DFT results

rhombohedral BiSbS3 (space group R3m)
functional: PET-MAD-S 1.6+D3(BJ) (machine-learned potential)
shear modulus (Hill average): 21.09 GPa
Young's modulus (Hill average): 53.71 GPa
elastic constant C11: 85.80 GPa
elastic constant C12: 30.80 GPa
elastic constant C13: 24.03 GPa
elastic constant C33: 45.95 GPa